{"formula": "testibiopalladite (PdSbTe)", "case": "(001) face, 13.3 Å slab", "xc": "DFT-PBE", "mean nearest-neighbour distance [Å]": 2.701, "separation of the film's two opposite outermost atomic planes [Å]": 11.61, "shortest interatomic contact [Å]": 2.655}
{"formula": "SiC (silicon carbide)", "sg": "P3m1, trigonal", "case": "(11-20) face, 7.7 Å slab", "xc": "DFT-PBE", "mean nearest-neighbour distance [Å]": 1.734, "separation of the film's two opposite outermost atomic planes [Å]": 6.410, "shortest interatomic contact [Å]": 1.361}
{"formula": "ZnCdP₂S₆", "sg": "C2, monoclinic", "case": "two-dimensional crystal, 2L", "xc": "PBE+D3(BJ)", "mean nearest-neighbour distance [Å]": 2.160, "thickness d from the bottommost to the topmost atom [Å]": 9.793, "average interlayer spacing [Å]": 6.470}
{"formula": "Sb2S3", "sg": "Pnma", "case": "sheet, 1 layer", "xc": "PBE+D3(BJ)", "mean nearest-neighbour distance [Å]": 2.528, "thickness d from the bottommost to the topmost atom [Å]": 5.150, "cell parameter a [Å]": 3.825, "lattice constant b [Å]": 10.56}
{"formula": "hcp nickel", "sg": "P6₃/mmc, hexagonal", "case": "(0001) face, 16.3 Å slab", "xc": "DFT-PBE", "mean nearest-neighbour distance [Å]": 2.476, "separation of the film's two opposite outermost atomic planes [Å]": 14.25, "shortest interatomic contact [Å]": 2.470}
{"formula": "PtSn", "case": "(10-10) film, about 7 Å thick, with Pb for the outermost Sn", "xc": "DFT-PBEsol", "mean nearest-neighbour distance [Å]": 2.682, "thickness d from the bottommost to the topmost atom [Å]": 5.923, "first-neighbor distance from a substitutional site to the film's host atoms [Å]": 2.806}
{"formula": "NiCoFe", "sg": "Imm2, orthorhombic", "case": "(010) face, 7.0 Å slab", "xc": "DFT-PBEsol", "mean nearest-neighbour distance [Å]": 2.427, "separation of the film's two opposite outermost atomic planes [Å]": 5.218, "shortest interatomic contact [Å]": 2.411}
{"formula": "Zn₅S₂Se₂Te", "sg": "Imm2, orthorhombic", "case": "(010) face, 4.0 Å slab", "xc": "DFT-PBEsol", "mean nearest-neighbour distance [Å]": 2.324, "separation of the film's two opposite outermost atomic planes [Å]": 3.496, "shortest interatomic contact [Å]": 2.226}